Calculated properties

Task: estimate the DFT-PBEsol result for orthorhombic ordered Ba0.5Sr0.5FCl in Imma, #74 (remark: doubtful: it includes the strain energy of another functional's geometry).
Answer: ΔE_mix vs. P4/nmm SrFCl and P4/nmm BaFCl 11.63 meV per atom